{"compound": "Li₂SrBr₄ (110)", "space_group": "P4₁22, No. 91", "method": "r²SCAN", "surface energy [J/m²]": 0.20}
{"compound": "TaNb5Se8", "space_group": "Pm", "system": "(20-1) surface", "method": "r²SCAN", "surface energy [J/m²]": 0.76}
{"compound": "orthorhombic cesium tin tribromide (100)", "space_group": "Pnma, No. 62", "system": "another cut", "method": "r²SCAN+rVV10", "remark": "perhaps lowered by a distortion", "surface energy [J/m²]": 0.25}
{"compound": "TaMo4Si", "space_group": "P42/mmc", "system": "(203) surface", "method": "r²SCAN", "surface energy [J/m²]": 2.70}
{"compound": "ordered Cd₀.₂₅Zn₀.₇₅O (21-30)", "space_group": "P6₃mc, No. 186", "method": "r²SCAN", "surface energy [J/m²]": 1.04}
{"compound": "Nd₃BeAlS₇ (10-12)", "space_group": "P6₃, No. 173", "method": "r²SCAN", "remark": "may be polar", "surface energy [J/m²]": 0.64}
{"compound": "CuMg(OH)₃ (101)", "space_group": "P2₁2₁2₁, No. 19", "method": "r²SCAN+U+rVV10", "surface energy [J/m²]": 0.66}
{"compound": "BaReO₃ (110)", "space_group": "Pm-3m, No. 221", "method": "r²SCAN", "remark": "may be polar", "surface energy [J/m²]": 1.80}
{"compound": "LiZn₃InS₅ (101)", "space_group": "I-4, No. 82", "method": "r²SCAN+rVV10", "remark": "may be polar", "surface energy [J/m²]": 0.78}
{"compound": "Ca₂AgTaO₆ (001)", "space_group": "P2₁/m, No. 11", "method": "r²SCAN", "remark": "may be polar", "surface energy [J/m²]": 1.04}
{"compound": "silicon dioxide (100)", "space_group": "I-42d, No. 122", "system": "another cut", "experiment": "SiO2 (amorphous): mean surface energy = 0.259 J/m² (296 K, surface in air, HF solution calorimetry)", "method": "r²SCAN+rVV10", "remark": "may be polar", "surface energy [J/m²]": 3.39}
{"compound": "MnSn₅O₁₂ (100)", "space_group": "Pmmm, No. 47", "method": "r²SCAN+rVV10", "surface energy [J/m²]": 1.44}
{"compound": "CsCa₃O (001)", "space_group": "P4/nmm, No. 129", "method": "r²SCAN", "surface energy [J/m²]": 0.07}
{"compound": "Cu6Hg3Sb4S12", "space_group": "R3", "system": "(25-70) surface", "method": "r²SCAN", "remark": "may be polar", "surface energy [J/m²]": 0.37}
{"compound": "GdMgSn (110)", "space_group": "I4/mmm, No. 139", "method": "r²SCAN", "surface energy [J/m²]": 0.98}
{"compound": "Zr₆Ru₆OsAl (4-3-11)", "space_group": "R-3, No. 148", "method": "r²SCAN", "surface energy [J/m²]": 2.58}